Simulation summary

Task: estimate the WC result for In₄SnC₂Te (space group P-6m2).
Answer: DOS near EF (about ±0.2 eV) 0.363 states/eV per atom

Q: What does GGA-PBEsol give for Pd₇Pb (space group Fm-3m) (under an applied pressure of 6 GPa)?
A: The DOS near EF (about ±0.2 eV) is 1.214 states/eV per atom.

Q: What does vdW-DF3-opt2 give for Ag₃Pd₅ (space group C2/m) (C2/m atomic arrangement with 46% mixed pairs)?
A: The DOS near EF (about ±0.2 eV) is 0.888 states/eV per atom.

Task: estimate the GGA-PBEsol result for RuRh₄Ni₅ (space group P3m1) (ε_biax = +1.5% in the (0001) plane).
Answer: DOS near EF (about ±0.2 eV) 1.694 states/eV per atom, spin polarisation of the electronic states near the Fermi level -33.82 %, maximum atom-resolved spin moment 0.788 μB, E_strain 7.507 meV per atom and average in-plane stress (tensile positive) 6.298 GPa

Task: estimate the AM05 result for Ta₃MnFe₂ (space group P4/mmm) (remark: doubtful).
Answer: DOS near EF (about ±0.2 eV) 0.654 states/eV per atom and maximum atom-resolved spin moment 1.018 μB

Q: What does vdW-DF-C09 give for CoIr₃ (space group Pm-3m) (ε_biax = +1.2% in the (001) plane)?
A: The DOS near EF (about ±0.2 eV) is 1.429 states/eV per atom, the avg. Fermi velocity vF is 4.020 10⁵ m/s, the E_strain is 6.754 meV per atom and the average in-plane stress (tensile positive) is 6.435 GPa.

Task: estimate the MGGAC result for MoCo (space group Pm-3m) (on the lattice of TiCo).
Answer: DOS near EF (about ±0.2 eV) 0.772 states/eV per atom, avg. Fermi velocity vF 5.198 10⁵ m/s, spin polarisation of the electronic states near the Fermi level 16.69 % and maximum atom-resolved spin moment 1.839 μB

Task: estimate the GGA-PBEsol result for YBi (space group Pm-3m).
Answer: DOS near EF (about ±0.2 eV) 1.099 states/eV per atom

Task: estimate the r2SCAN meta-GGA result for HfZrTaS6 (space group R3) (on the lattice of HfZrTaSe6).
Answer: DOS near EF (about ±0.2 eV) 0.529 states/eV per atom

Task: estimate the DFT-LDA result for ZnLi₇ (space group Fm-3m).
Answer: DOS near EF (about ±0.2 eV) 0.470 states/eV per atom

Task: estimate the optB88-vdW result for C54 TiGe2 (space group Fddd) (+3% uniaxial strain along [010]).
Answer: DOS near EF (about ±0.2 eV) 0.386 states/eV per atom

Q: What does SCAN+rVV10 give for FeRhCu (space group P4/nmm) (lattice fixed to that of FeRhPd)?
A: The DOS near EF (about ±0.2 eV) is 0.949 states/eV per atom, the spin polarisation of the electronic states near the Fermi level is -22.76 % and the maximum atom-resolved spin moment is 3.135 μB.